Within r2SCAN, harmonic, the lithium lutetium oxide LiLuO2 (space group I41/amd, no. 141) (element: Li) is found to have a 1D u_rms(Li) at 298 K (r2SCAN) of 0.168 Å.